Simulation summary

r²SCAN+rVV10 run on B3 BeSe finished: interband spacing to the next-higher band at the electron band edge = 1.59 eV, smallest energy separation to the next band among states near the valence band maximum = 0.00 eV, hole effective mass in the lightest direction = 0.55 m₀, largest principal effective mass of holes = 0.55 m₀, energy separation between the VBM and the opposite-spin valence band edge = 0.00 eV, energy separation to the next band at the valence band maximum = 0.00 eV
r²SCAN+rVV10 run on In₇Te₁₀ [R32] finished: interband spacing to the next-higher band at the electron band edge = 0.35 eV, smallest energy separation to the next band among states near the valence band maximum = 0.10 eV, hole effective mass in the lightest direction = 2.73 m₀, largest principal effective mass of holes = 2.75 m₀, energy separation between the VBM and the opposite-spin valence band edge = 0.00 eV, energy separation to the next band at the valence band maximum = 0.27 eV